Relaxed structures from a DFT study of C2H6 adsorbed on amorphous HfO2 with 6.7 F per nm²

They can include metastable forms and reference structures, such as a clean host or a free molecule. Learned potentials proposed many of the starting structures, and made any amorphous part.

A slab (C2F8H12Hf28O55), relaxed in r2SCAN+rVV10 with the first 49 atoms held:
105
Lattice="11.0452 0 0 -0.3012 10.8186 0 0 0 34" pbc="T T F"
H 3.936 6.808 5
O 4.146 7.473 5.655
H 0.503 1.544 6.021
H 2.618 3.776 6.006
O 1.034 0.885 6.479
O 1.971 3.436 6.627
H 6.892 8.544 6.691
O 1.544 9.102 6.869
O 9.528 8.735 7.066
Hf 3.057 7.979 7.209
H 4.377 10.627 7.22
O 2.018 6.307 7.3
O 4.565 9.685 7.311
O 6.901 8.257 7.61
Hf -0.088 9.996 7.559
O 10.165 4.413 7.75
Hf 2.333 1.742 7.914
O 4.261 1.958 7.916
Hf 1.026 4.792 7.981
H 6.879 6.044 7.958
O 9.872 0.572 8.287
O 6.962 5.309 8.578
O 7.571 2.533 8.751
Hf 8.725 8.243 8.782
O 1.72 0.124 8.932
Hf 5.617 9.168 9.042
O 1.548 3.061 9.13
Hf 8.717 4.309 9.109
O 3.958 7.954 9.117
Hf 5.618 2.347 9.356
O 9.403 6.454 9.389
O 10.53 9.066 9.431
O 5.564 0.263 9.567
Hf 8.797 1.012 9.78
O 7.66 9.826 9.836
O 0.983 5.385 9.872
O 5.046 4.194 9.951
O 6.887 7.56 9.973
O 9.74 2.813 10.215
Hf 6.206 5.764 10.69
O 1.466 8.172 10.661
Hf 0.733 10.249 10.7
Hf -0.152 6.857 10.828
Hf 0.517 3.438 10.92
O 7.726 4.499 10.956
O 4.279 2.079 11.061
O 6.846 1.814 11.203
Hf 3.387 7.977 11.179
O 5.192 9.052 11.168
O 9.951 0.18 11.259
O 0.978 1.496 11.352
O 4.182 6.146 11.361
O 10.296 5.042 11.609
O 2.767 10.19 11.581
Hf 5.167 0.324 11.651
Hf 4.037 3.959 11.817
O 9.402 8.12 11.822
Hf 7.387 8.709 11.753
O 2.051 4.096 12.189
O 6.864 6.836 12.389
O 6.702 10.458 12.545
Hf 7.391 3.186 12.6
O 5.777 4.404 12.656
O 0.408 9.889 12.731
O 0.403 6.851 12.933
Hf 10.732 1.058 12.989
O -0.041 3.139 13.246
O 2.975 8.085 13.235
O 8.798 1.777 13.304
O 4.433 0.127 13.542
O 3.799 2.729 13.542
Hf 10.305 5.124 13.595
O 8.319 4.723 13.759
Hf 10.119 8.608 13.773
Hf 2.223 10.105 13.75
O 7.862 8.649 13.934
O 1.534 1.17 14.024
O 6.413 1.927 13.987
Hf 1.919 3.295 14.128
Hf 7.785 0.267 14.211
Hf 7.493 6.592 14.243
O 9.506 10.513 14.345
O 3.316 5.157 14.381
Hf 1.91 6.851 14.404
O 9.488 6.809 14.623
O 0.855 5.021 14.843
F 5.481 7.107 14.77
Hf 4.632 1.597 14.919
O 0.953 8.603 14.865
F 3.344 0.009 15.637
F 6.328 0.159 15.69
H 8.347 2.232 15.8
F 5.22 3.503 15.803
Hf 4.64 5.484 15.78
F 2.87 2.628 15.87
F 6.783 5.542 15.914
H 10.885 1.778 15.983
F 3.181 7.047 16.05
H 8.752 0.741 16.738
C 8.834 1.834 16.699
H 10.39 3.349 16.653
C 10.292 2.267 16.761
H 8.251 2.215 17.538
F 4.234 5.278 17.619
H 10.746 1.991 17.713

A slab (C2F8H12Hf28O55), relaxed in r2SCAN+rVV10 with the first 49 atoms held:
105
Lattice="11.0452 0 0 -0.3012 10.8186 0 0 0 34" pbc="T T F"
H 3.936 6.808 5
O 4.146 7.473 5.655
H 0.503 1.544 6.021
H 2.618 3.776 6.006
O 1.034 0.885 6.479
O 1.971 3.436 6.627
H 6.892 8.544 6.691
O 1.544 9.102 6.869
O 9.528 8.735 7.066
Hf 3.057 7.979 7.209
H 4.377 10.627 7.22
O 2.018 6.307 7.3
O 4.565 9.685 7.311
O 6.901 8.257 7.61
Hf -0.088 9.996 7.559
O 10.165 4.413 7.75
Hf 2.333 1.742 7.914
O 4.261 1.958 7.916
Hf 1.026 4.792 7.981
H 6.879 6.044 7.958
O 9.872 0.572 8.287
O 6.962 5.309 8.578
O 7.571 2.533 8.751
Hf 8.725 8.243 8.782
O 1.72 0.124 8.932
Hf 5.617 9.168 9.042
O 1.548 3.061 9.13
Hf 8.717 4.309 9.109
O 3.958 7.954 9.117
Hf 5.618 2.347 9.356
O 9.403 6.454 9.389
O 10.53 9.066 9.431
O 5.564 0.263 9.567
Hf 8.797 1.012 9.78
O 7.66 9.826 9.836
O 0.983 5.385 9.872
O 5.046 4.194 9.951
O 6.887 7.56 9.973
O 9.74 2.813 10.215
Hf 6.206 5.764 10.69
O 1.466 8.172 10.661
Hf 0.733 10.249 10.7
Hf -0.152 6.857 10.828
Hf 0.517 3.438 10.92
O 7.726 4.499 10.956
O 4.279 2.079 11.061
O 6.846 1.814 11.203
Hf 3.387 7.977 11.179
O 5.192 9.052 11.168
O 9.945 0.183 11.264
O 0.976 1.493 11.351
O 4.183 6.146 11.361
O 10.294 5.043 11.609
O 2.765 10.189 11.581
Hf 5.167 0.324 11.652
Hf 4.039 3.959 11.817
O 9.401 8.119 11.824
Hf 7.387 8.709 11.753
O 2.053 4.097 12.185
O 6.863 6.836 12.389
O 6.703 10.459 12.545
Hf 7.39 3.185 12.601
O 5.778 4.404 12.659
O 0.406 9.889 12.732
O 0.402 6.851 12.933
Hf 10.73 1.058 12.991
O -0.04 3.141 13.23
O 2.974 8.085 13.235
O 8.797 1.781 13.324
O 4.429 0.124 13.541
O 3.798 2.727 13.539
Hf 10.304 5.124 13.595
O 8.318 4.724 13.757
Hf 10.118 8.607 13.775
Hf 2.219 10.104 13.751
O 7.86 8.649 13.935
O 1.529 1.173 14.027
O 6.405 1.923 13.982
Hf 1.919 3.294 14.123
Hf 7.781 0.264 14.215
Hf 7.492 6.591 14.244
O 9.505 10.512 14.347
O 3.319 5.155 14.377
Hf 1.91 6.849 14.403
O 9.487 6.808 14.624
O 0.856 5.018 14.838
F 5.48 7.105 14.773
Hf 4.627 1.593 14.918
O 0.952 8.602 14.866
F 3.339 0.007 15.638
F 6.316 0.151 15.686
H 10.58 2.374 15.756
F 5.223 3.498 15.801
Hf 4.64 5.479 15.779
H 8.054 2.254 15.933
F 2.871 2.629 15.866
F 6.783 5.538 15.914
F 3.179 7.041 16.051
H 8.857 0.776 16.604
C 8.714 1.859 16.714
C 10.055 2.574 16.695
H 9.931 3.654 16.789
H 10.706 2.238 17.503
F 4.232 5.27 17.617
H 8.182 1.998 17.656

A slab (C2F8H12Hf28O55), relaxed in r2SCAN+rVV10 with the first 49 atoms held:
105
Lattice="11.0452 0 0 -0.3012 10.8186 0 0 0 34" pbc="T T F"
H 3.936 6.808 5
O 4.146 7.473 5.655
H 0.503 1.544 6.021
H 2.618 3.776 6.006
O 1.034 0.885 6.479
O 1.971 3.436 6.627
H 6.892 8.544 6.691
O 1.544 9.102 6.869
O 9.528 8.735 7.066
Hf 3.057 7.979 7.209
H 4.377 10.627 7.22
O 2.018 6.307 7.3
O 4.565 9.685 7.311
O 6.901 8.257 7.61
Hf -0.088 9.996 7.559
O 10.165 4.413 7.75
Hf 2.333 1.742 7.914
O 4.261 1.958 7.916
Hf 1.026 4.792 7.981
H 6.879 6.044 7.958
O 9.872 0.572 8.287
O 6.962 5.309 8.578
O 7.571 2.533 8.751
Hf 8.725 8.243 8.782
O 1.72 0.124 8.932
Hf 5.617 9.168 9.042
O 1.548 3.061 9.13
Hf 8.717 4.309 9.109
O 3.958 7.954 9.117
Hf 5.618 2.347 9.356
O 9.403 6.454 9.389
O 10.53 9.066 9.431
O 5.564 0.263 9.567
Hf 8.797 1.012 9.78
O 7.66 9.826 9.836
O 0.983 5.385 9.872
O 5.046 4.194 9.951
O 6.887 7.56 9.973
O 9.74 2.813 10.215
Hf 6.206 5.764 10.69
O 1.466 8.172 10.661
Hf 0.733 10.249 10.7
Hf -0.152 6.857 10.828
Hf 0.517 3.438 10.92
O 7.726 4.499 10.956
O 4.279 2.079 11.061
O 6.846 1.814 11.203
Hf 3.387 7.977 11.179
O 5.192 9.052 11.168
O 9.943 0.184 11.265
O 0.976 1.492 11.351
O 4.183 6.146 11.361
O 10.294 5.044 11.609
O 2.764 10.188 11.581
Hf 5.167 0.325 11.652
Hf 4.039 3.96 11.817
O 9.401 8.119 11.824
Hf 7.387 8.709 11.753
O 2.054 4.097 12.184
O 6.862 6.836 12.388
O 6.704 10.459 12.544
Hf 7.39 3.184 12.602
O 5.778 4.403 12.66
O 0.405 9.889 12.732
O 0.401 6.851 12.933
Hf 10.729 1.057 12.992
O -0.039 3.142 13.225
O 2.974 8.085 13.235
O 8.797 1.783 13.331
O 4.427 0.121 13.541
O 3.797 2.725 13.538
Hf 10.304 5.124 13.595
O 8.317 4.725 13.755
Hf 10.117 8.607 13.775
Hf 2.217 10.102 13.751
O 7.859 8.648 13.935
O 1.526 1.174 14.029
O 6.402 1.919 13.979
Hf 1.92 3.293 14.121
Hf 7.78 0.263 14.215
Hf 7.491 6.59 14.243
O 9.504 10.51 14.347
O 3.321 5.154 14.375
Hf 1.911 6.848 14.403
O 9.486 6.808 14.625
O 0.859 5.018 14.835
F 5.48 7.104 14.774
Hf 4.625 1.591 14.916
O 0.953 8.601 14.866
F 3.337 0.006 15.637
H 10.342 2.718 15.627
F 6.316 0.146 15.685
F 5.225 3.495 15.8
Hf 4.64 5.476 15.778
F 2.872 2.63 15.865
F 6.784 5.535 15.913
H 7.903 2.27 16.003
F 3.179 7.039 16.051
H 8.92 0.869 16.531
C 9.906 2.789 16.626
C 8.662 1.921 16.712
H 9.669 3.839 16.812
H 10.67 2.483 17.341
F 4.231 5.266 17.616
H 8.197 1.952 17.698
